scalar-relativistic Hartree-Fock run on isolated system of one neutral vanadium atom and one neutral barium atom, zero of energy at infinitely separated atoms, lowest electronic state obtained (remark: not checked against measurements) finished: interaction energy (2.2 Å apart) = 3.270 eV, interaction energy (2.4 Å apart) = 2.113 eV
LAK on r²SCAN geometries run on amorphous 1:1:2 indium-gallium-zinc oxide, Zn atom (bonded to 4 O; 3.90 Å from the defect) at an O vacancy holding one H (charge -1; as H on metal; the missing O was bonded to 1 In, 1 Ga and 2 Zn; nearest metals In at 1.7 Å, In at 2.1 Å, Zn at 2.2 Å, Ga at 2.7 Å and Zn at 3.2 Å) (remark: such values missed their lab check; a learned potential made the glass; metals trap two of the electrons, and in HSE06 such forms are almost never as stable as charge +1; includes a lasting rearrangement of the glass) finished: quadrupole coupling C_Q of ⁶⁷Zn = 15.1 MHz